Calculated properties

* AlGa2MnSe6 (C2/c): r²SCAN bulk resistivity times mean free path along the axis where the product is largest 233 ×10⁻¹⁶ Ω m², spin polarisation of the current 100 %
* Ir5Cr (Cmmm): r²SCAN bare intraband plasma frequency ħω_p 7.44 eV, unscreened plasma energy (minimum over polarisation directions) 6.70 eV, −Re(ε)/Im(ε) at a wavelength of 633 nm 0.27, opaque-surface solar absorptance α_sol 27 %, VLT (10 nm film) 9 %, hyperbolic spectral bandwidth Δ(ħω) 0.00 eV
* Ti6TaSn3 (P21/m): r²SCAN saturation magnetisation μ_0M_s 0.036 T, spin polarisation P(EF) -14 %
* V2Ni6Cu (P42/mnm): r²SCAN volume per atom 10.9 A^3/atom
* PtRhMnSc (F-43m): r²SCAN formation energy from the elements -0.91 eV/atom
* Pt2YB2C (I4/mmm): r²SCAN bare intraband plasma frequency ħω_p 5.24 eV, unscreened plasma energy (minimum over polarisation directions) 5.08 eV, energy of the lowest plasmon mode 18.40 eV, opaque-surface solar absorptance α_sol 51 %, VLT (10 nm film) 38 %, hyperbolic spectral bandwidth Δ(ħω) 0.00 eV
* RuNiCsBr6 (P312): r2SCAN+U+rVV10 Br-site Vzz -28.7 ×10²¹ V/m², bromine electric field gradient (EFG) asymmetry parameter 0.85, absolute value of eQV_zz/h at the bromine nucleus 214 MHz, highest nuclear quadrupole resonance frequency of bromine 119 MHz
* PbCs2Br3Cl (Immm): r2SCAN+rVV10 number of electrons in occupied 5p states per Cs atom 6.0, occupied Cs 5p band centre relative to the VBM -7.84 eV, number of electrons in occupied 6s states per Pb atom 1.9, occupied Pb 6s band centre relative to the VBM -6.70 eV, number of electrons in occupied 6p states per Pb atom 1.4, number of electrons in occupied 4p states per Br atom 5.6